Computed values

Ti₄CN₃ in C2/m, #12, biaxial ε_∥ = -1%, (010) plane / MACE-MPA-0 (machine-learned potential) / strain energy per atom: 3.555 meV/atom / mean in-plane stress σ_∥ (positive = tensile): -6.019 GPa
SnGeSi14 in P-42m, -3% uniaxial strain along [100] / PBEsol / strain energy per atom: 6.362 meV/atom / axial stress under uniaxial loading (tensile positive): -3.070 GPa
MoCrS4 in P-6m2, +2.4% biaxial strain in the (0001) plane, other dimensions held / LDA / strain energy per atom: 16.42 meV/atom / mean in-plane stress σ_∥ (positive = tensile): 6.484 GPa
Al₂CS in R3m, #160, +1% uniaxial deformation along [11-20] / PBE / strain energy per atom: 0.932 meV/atom / axial stress under uniaxial loading (tensile positive): 1.852 GPa
GaSe, 2D sheet, isotropic in-plane strain of +2% / LDA / strain energy per atom: 6.947 meV/atom / mean in-plane 2D stress (positive = tensile): 1.752 N/m
TlBiMo₂O₆ in Pmm2, #25, under biaxial strain of +3% in the (100) plane, other dimensions fixed / r2SCAN+rVV10 (remark: doubtful) / strain energy per atom: 28.46 meV/atom
Fe₂AlB₂ MAB phase, biaxial ε_∥ = +0.5%, (100) plane / SevenNet-l3i5 (machine-learned potential) / strain energy per atom: 0.222 meV/atom / mean in-plane stress σ_∥ (positive = tensile): 0.795 GPa
Y2Sc5GaN8 in P4/mmm, +2% biaxial strain in the (001) plane, other dimensions held / SevenNet-l3i5 (machine-learned potential) / strain energy per atom: 12.06 meV/atom / mean in-plane stress σ_∥ (positive = tensile): 7.426 GPa
PtNi₃Si₄ in R3, #146, under biaxial strain of -4.5% in the (0001) plane, other dimensions fixed / PET-OMAD-S (machine-learned potential) / strain energy per atom: 67.36 meV/atom / mean in-plane stress σ_∥ (positive = tensile): -22.45 GPa
Ca2TiPtO6 in C2/m, +1% biaxial strain in the (010) plane / MACE-MPA-0+D3(BJ) (machine-learned potential) / strain energy per atom: 2.617 meV/atom / mean in-plane stress σ_∥ (positive = tensile): 3.654 GPa
TiTaW₂Mo₄ in P4/mmm, #123, under biaxial strain of +2.25% in the (001) plane, other dimensions fixed / PET-OMAD-S (machine-learned potential) / strain energy per atom: 25.45 meV/atom / mean in-plane stress σ_∥ (positive = tensile): 11.09 GPa
Sr₂ZrTiO₆ in I4/m, #87, -2.25% uniaxial deformation along [110] / PET-MAD-S 1.6+D3(BJ) (machine-learned potential) / strain energy per atom: 5.618 meV/atom / axial stress under uniaxial loading (tensile positive): -6.352 GPa
Sc₂InGa₃N₆ in Pm, #6, biaxial ε_∥ = +0.75%, (010) plane / PET-OMat-S (machine-learned potential) / strain energy per atom: 1.534 meV/atom / mean in-plane stress σ_∥ (positive = tensile): 2.978 GPa
In2GaAlN4 in Pm, +1.8% shear strain between [001] and [010] / PBE / strain energy per atom: 0.946 meV/atom / tangential stress: 1.259 GPa
Na₂In₂S₃ in C2/m, #12, under biaxial strain of +1.6% in the (010) plane, other dimensions fixed / PET-MAD-S 1.6 (machine-learned potential) / strain energy per atom: 2.949 meV/atom / mean in-plane stress σ_∥ (positive = tensile): 1.186 GPa
In₂GaAlSb₄ in P-4m2, #115, +3% [001] uniaxial strain, lateral dimensions fixed / PBEsol / strain energy per atom: 5.604 meV/atom / axial stress under uniaxial loading (tensile positive): 1.934 GPa
WMoS4, sheet, -0.75% biaxial strain in its plane / GFN1-xTB (tight binding) / strain energy per atom: 1.316 meV/atom / mean in-plane 2D stress (positive = tensile): -0.951 N/m
Rb4Pd3Ni3S8 in C2, +2% biaxial strain in the (001) plane, other dimensions held / r2SCAN / strain energy per atom: 3.276 meV/atom / mean in-plane stress σ_∥ (positive = tensile): 1.045 GPa
HfZrCl₈ in P2, #3, biaxial ε_∥ = +1%, (100) plane / MACE-MPA-0+D3(BJ) (machine-learned potential) / strain energy per atom: 0.417 meV/atom / mean in-plane stress σ_∥ (positive = tensile): 0.230 GPa
CdHgSTe in P3m1, +1.2% uniaxial strain along [0001] / PBEsol / strain energy per atom: 0.732 meV/atom / axial stress under uniaxial loading (tensile positive): 0.721 GPa
SiGe in P3m1, #156, +0.5% uniaxial deformation along [1-100] / PET-OMat-S+D3(BJ) (machine-learned potential) / strain energy per atom: 0.243 meV/atom / axial stress under uniaxial loading (tensile positive): 0.702 GPa
Ga₂InBAs₄ in Pm, #6, under biaxial strain of +3.6% in the (001) plane, other dimensions fixed / PBEsol / strain energy per atom: 28.96 meV/atom / mean in-plane stress σ_∥ (positive = tensile): 5.490 GPa
Ge₇Sn in P3m1, #156, biaxial ε_∥ = +1%, (0001) plane / GFN1-xTB (tight binding) / strain energy per atom: 1.465 meV/atom / mean in-plane stress σ_∥ (positive = tensile): 0.893 GPa
HfO2 in C2/m, +0.8% biaxial strain in the (100) plane / r2SCAN / strain energy per atom: 1.550 meV/atom / mean in-plane stress σ_∥ (positive = tensile): 2.307 GPa